Simulation summary

Crystal; System; Theory; Remark; Isotropic ¹¹⁵In hyperfine coupling [MHz]; Principal ¹¹⁵In hyperfine value (smallest in size) [MHz]; Principal ¹¹⁵In hyperfine value (middle in size) [MHz]; Principal ¹¹⁵In hyperfine value (largest in size) [MHz]
amorphous InGaZnO4 of low density (4.75 g/cm³); "In atom (neighbours O at 2.05, 2.15, 2.15, 2.17 and 2.18 Å; nearest metal Ga at 3.07 Å; 3.03 Å from the defect) at an O vacancy holding one H (charge 0; as H on metal; the missing O was bonded to 2 In, 1 Ga and 1 Zn; nearest metals Zn at 2.0 Å, Ga at 2.2 Å, In at 2.6 Å, In at 2.9 Å and Ga at 3.2 Å)"; r²SCAN; "not checked against measurements; a learned potential made the glass; this method's Ga and In couplings were 30 to 70% too small in two measured radicals; the isotropic part lacks core polarization; this form is never the stable one in HSE06"; 60.9; 60.1; 60.2; 62.3